low-density amorphous InGaZnO<sub>4</sub> (5.24 g/cm³), Zn atom (bonded to 4 O; 3.59 Å from the defect) at interstitial H (charge -1; as H on metal; nearest metals Zn at 1.6 Å, Zn at 1.7 Å, Ga at 2.7 Å, Zn at 3.1 Å and In at 3.1 Å) by r²SCAN (remark: not checked against measurements; a learned potential made the glass; usually not the lowest form at this charge; without the cell's charged background, about 0.2 eV higher per unit of positive charge; with the core hole its sign may differ) => Zn 1s binding energy shift in the initial-state approximation, relative to the Zn mean in the pristine film -0.22 eV, change in the atom's initial-state Zn 1s binding energy on introducing the defect -0.05 eV